Calculated properties

[GW (G0W0@r2SCAN)] monoclinic In₂Sr₃As₄ (C2/m, no. 12): calculated energy band gap = 0.81 eV
[PET-MAD-S 1.6 (machine-learned potential)] tetragonal HgCuAgSiS₄ (I4̄, no. 82) (remark: without LO-TO splitting): top zone-centre optical mode = 481 cm-1
[SOGGA] tetragonal Ti₃Zr₅N₈ (P4/mmm, no. 123) (remark: doubtful: it includes the strain energy of another functional's geometry): E_f = -1.90 eV/atom
[DFT (PBEsol)] Ca2MnNi3As4 (C222), P substituting for As (site 1 of 3), 1 in 12: a-axis length = 5.754 angstrom, lattice parameter b = 5.763 angstrom, unit-cell parameter c = 9.714 angstrom, mean dopant–neighbour distance over the 4 closest atoms = 2.258 angstrom, relative change in mean atomic volume = -0.815 %
[SevenNet-l3i5 (machine-learned potential)] orthorhombic lithium orthoniobate (Pmn2₁, no. 31): E_f = -2.37 eV/atom
[PET-OMat-S (machine-learned potential)] orthorhombic Ga₅NiIr₆(001) surface (Immm, no. 71), thickness t = 19.1 Å: surface energy σ = 1.31 J/m2
[PBEsol+SOC] Zn2SnSiN4 (I-4), Fe substituting for Sn, 1 in 5 (remark: doubtful: the moment doesn't fit the electron count, so bands are partly filled on this k-mesh): calculated max. energy gap near EF = 0.507 eV, calculated highest occupied to lowest unoccupied eigenvalue gap = 0.000 eV
[SOGGA] trigonal SnCu₂P₂(101̄1) surface (P3̄m1, no. 164), thickness t = 11.8 Å (remark: doubtful: it includes the strain energy of another functional's geometry): surface energy σ = 0.64 J/m2
[DFT (PBEsol)] Ca2AsI (P3m1), Sn substituting for As, 25% Sn (remark: doubtful: the moment doesn't fit the electron count, so bands are partly filled on this k-mesh): total spin magnetic moment of the cell = 0.778 μ_B, highest spin magnetic moment among all atomic sites = 0.208 μ_B
[optB88-vdW] orthorhombic SnZn₄La₂Ge₃ (C222, no. 21), In incorporated on the Ge sublattice (4-fold site), 1 in every 9 substituted: density of electronic states g(E) within roughly 0.4 eV on either side of the Fermi level = 0.416 states/eV per atom
[MACE-MPA-0 (machine-learned potential)] matlockite-type calcium hydride chloride, Se incorporated on the Cl sublattice, 1 in every 16 substituted: energy of substitution = 1.24 eV
[r2SCAN meta-GGA] orthorhombic La₂OS₂ (Ibam, no. 72), neutral native La interstitial, vs. pure elements, 30 atoms/cell: formation enthalpy = 2.89 eV